diamond cubic Si in Fd-3m, Bi on Si's site next to interstitial F, charge 0, atom: F with 1 Si at 1.73 Å, part of the defect
functional: PBEsol ΔSCF on r2SCAN geometries
remark: such values missed their lab check, which had only other elements; one k-point can split like atoms by about 0.3 eV
F 1s core-level binding energy shift relative to interstitial F in charge state +1: -3.01 eV

clean Ru(0001) surface, C atom (in C4CrO4; bonded to O and Cr, and to 2 Ru of the surface) of reacted Cr(CO)6 (split into C4CrO4 (on Ru) and 2 × CO (on Ru)), coverage 0.99 per nm²
functional: r2SCAN+rVV10
remark: other products may be lower
d(C–O): 1.22 Å
d(C–Cr): 1.91 Å
shortest C–Ru bond length to the surface: 2.28 Å
maximum bond length r_max(C–Ru_surf): 2.33 Å
height relative to the topmost heavy atom of the surface before adsorption: 1.9 Å

W in Im-3m, interstitial B, most stable site, B next to 6 W, B taken from B2H6 with release of H2
functional: r2SCAN
remark: this method missed its lab check on heats of solution
E_sol (no ZPE): 2.36 eV
dissolution energy including zero-point vibrational energy: 2.06 eV

intermediate in the aqueous oxidation of the Si-Si bond of SiH(OH)-SiH2 in the ring SiH(OH)(SiH2)4 (a cluster model of amorphous silicon) by HO2⁻, 3 further explicit waters, etchant at 1 mol/L, multistep oxidation; at this point: adduct
functional: ωB97M-V/SMD//B3LYP-D4
WBI(Si–Si_leaving): 0.92
net atomic charge of the silicon centre from intrinsic atomic orbitals: 0.80 e
q_IAO(leaving Si): 0.14 e

gaseous InMe2(OtBu), name: (tert-butoxo)dimethylindium
functional: ωB97X-D3(BJ)
central atom–ligand distance d(In–C): 2.130 Å
distance between the indium and oxygen atoms: 2.000 Å
C–In–C interatomic angle: 134 °
smallest ∠(C–In–O): 106 °
widest angle at indium between In–C and In–O bonds: 120 °

bare AlN(10-10), Si atom (bonded to 2 H and 2 Cl) of intact adsorbed SiH2Cl2, coverage 1.08 per nm²
functional: r2SCAN ΔSCF on r2SCAN+rVV10 geometries
remark: not checked against measurements; at best metastable, as a reacted form is lower
initial-state Si 2p3/2 binding-energy shift vs. Si bound to 2 H and 2 Cl in SiH2Cl2(g): 1.23 eV

gaseous SbO2F, name: fluorodioxoantimony
functional: ωB97M-V without VV10//ωB97X-D3(BJ)
remark: not checked against measurements
mean static electronic polarizability ⟨α⟩: 6.35 Å³

H-occupied O vacancy in amorphous Ga-Zn oxide with Ga:Zn = 2:1, charge 0, with H bonded to Ga at 1.68 Å, Ga at 1.68 Å, and 2.39 Å from the nearest O
functional: r2SCAN
remark: a learned potential made the glass
Bader charge of H: -0.45 e

the gas-phase dissociation CF3CH=CHCF3⁻ → CF3CHCCF3 + H⁻, parent molecule: (E)-1,1,1,4,4,4-hexafluoro-2-butene
functional: ωB97M-V//ωB97X-D3(BJ)
remark: not checked against measurements
dissociation energy (T = 0 K): 4.68 eV

SiMe4 adsorbed on bare Si0.5Ge0.5(100), with buckled dimers (p(2×2)), coverage 0.82 per nm², intact
functional: r2SCAN+rVV10
remark: one random arrangement of the alloy
shortest adsorbate-surface H(ads)···Si(surf) contact (non-bonded): 2.74 Å
largest adsorption-induced change in Si-C bond length: 0.012 Å

Rh on Ta's site in amorphous Ta2N, mean over sites
functional: r2SCAN
remark: not checked against measurements; a learned potential made the glass; some hops differ from the host atom's; only 1 site gave a value; sites were chosen for an easy hop of the host's atom
binding energy to a neighboring Ta vacancy (positive = attractive): 0.02 eV
Ea(vacancy hop) − Ea(Ta self-hop), from barrier difference minus vacancy binding: -0.14 eV

a-InGaO (In:Ga = 1:1), Ga atom (neighbours O at 1.87, 1.87 and 1.89 Å; H at 1.56 Å; nearest metal Ga at 3.18 Å; 1.56 Å from the defect) at interstitial H (charge -1; as H on metal; nearest metals Ga at 1.6 Å, Ga at 2.5 Å, Ga at 2.5 Å, In at 2.9 Å and Ga at 3.2 Å)
functional: LAK on r2SCAN geometries
remark: such values missed their lab check; a learned potential made the glass; usually not the lowest form at this charge
gallium-71 quadrupolar coupling C_Q: -19.8 MHz
quadrupolar asymmetry parameter ηQ: 0.31

bare NiAl(110), N atom (bonded to 2 C and Ti; one of 2 alike) of intact adsorbed Ti(NMe2)4, coverage 1.08 per nm²
functional: r2SCAN on r2SCAN+rVV10 geometries
Q_Bader of N (ground state): -1.22 e

fluorine-on-oxygen substitutional defect in InGaZnO4 (amorphous), at an O site originally bonded to Ga at 1.89 Å, Zn at 2.02 Å, In at 2.18 Å, Fermi level at the conduction band minimum, against ½F2 and ½O2
functional: r2SCAN
remark: a learned potential made the glass; not checked against measurements; one site in one model
formation energy at charge +1: -1.19 eV

InSb in F-43m, extrinsic stacking fault on (111)
functional: HSE06 on r2SCAN geometries
remark: the cell has little or no gap
−eΔφ across the fault, going toward the cation face (φ = electrostatic potential): 0.002 eV

rutile SnO2, Sb at the Sn position complexed with a Sn vacancy, charge -3, atom: O with 2 Sn at 1.92 to 1.95 Å, 2.2 Å from the defect
functional: r2SCAN
QTAIM atomic charge of O in the ground state: -1.24 e
Bader charge difference Δq of O (defective minus pristine crystal): 0.05 e

polar Pca2₁ phase of HfO2 with 6.25 cat.% Te, stress-free, one quasi-random Hf30Te2O64 cell, uniform polarization reversal with the polar and spacer layers swapping roles
functional: HSE06 on r2SCAN+rVV10 geometries
remark: not checked against measurements; may be too low, as this method's own top may lie elsewhere
ferroelectric switching barrier: 35.9 meV per formula unit

non-crystalline sp² BN, one NH3 molecule
functional: transition-state theory on r2SCAN+rVV10
remark: not checked against measurements; the glass is a bond-switching model; may hold only below about 10^-11 Pa; for the intact gas, which may also react with the glass; uncertain by an order of magnitude or more; a real film may be far more permeable; in some cells a lower path may be missing, or the barrier is only a lower bound for its path, or one of the path's saddles is unconfirmed, so the barrier may be too low
log10 permeability in mol/(m s Pa) at 25 °C (dilute-gas limit, median of 5 cells): -58.4

Si-Si cleavage by HF2⁻(aq) in SiGe modeled as the SiH(GeH3)(SiH3)-SiH3 cluster, 3 further explicit waters, etchant at 1 mol/L, associative path
functional: LC-ωPBE-D3(BJ)/SMD//B3LYP-D4
remark: this method missed its lab check; the change with temperature is unreliable
common logarithm of the transition-state theory (TST) rate per bond per second in 1 molar etchant at 80 °C: -8.9

transition state of the gas-phase ligand exchange Ir(MeCp)(cod) + AlH3 → IrH(cod) + AlH2(MeCp), singlet path, step 1 of 2; cod: 1,5-cyclooctadiene
functional: ωB97X-D3(BJ)
Al–C separation for the bond created by the reaction: 2.28 Å
Al-C MBO (bond formed on reaction): 0.43

MoNF adsorbed on Mo/N-terminated β-Mo2N(001)
functional: rev-vdW-DF2
shortest Mo_ads–Mo_surf distance: 2.49 Å
minimum adsorbate–surface N–Mo distance: 2.08 Å
molybdenum–fluorine bond length in the adsorbate: 1.89 Å
molybdenum–nitrogen bond length in the adsorbate: 1.83 Å

monoclinic ZrO2 in P21/c, As on Zr's site, charge +1, atom: O with 3 Zr at 2.05 to 2.11 Å, 3.0 Å from the defect
functional: HSE06 ΔSCF on r2SCAN geometries
remark: such values missed their lab check
O 1s XPS chemical shift vs. the equivalent site in the defect-free crystal: -0.54 eV
ΔEB(O 1s) relative to the perfect-crystal O site average: -0.29 eV

TiB2 in P6/mmm, Al on B's site
functional: r2SCAN
remark: not checked against measurements; may not be converged with the cell's size
dissolution energy of Al with elemental bulk Al and B as reference states: 4.69 eV

gas-phase oxidative addition Ru(cod)(CO)2 + H2 → RuH2(cod)(CO)2, cod: 1,5-cyclooctadiene
functional: transition-state theory with Eckart tunneling on ωB97M-V//ωB97X-D3(BJ)
remark: this method missed its lab check on rates; in ωB97M-V at 300 °C it's limited by collisions, so only an upper bound; overstated, as the saddle lies below the reactants; may be far slower at low pressure
log10 rate constant (cm3 molecule-1 s-1, 100 °C, high-P limit): -8.8
log10 rate constant (cm3 molecule-1 s-1, 200 °C, high-P limit): -8.8
log10 rate constant (cm3 molecule-1 s-1, 300 °C, high-P limit): -8.7
log10 rate constant (cm3 molecule-1 s-1, 400 °C, high-P limit): -8.7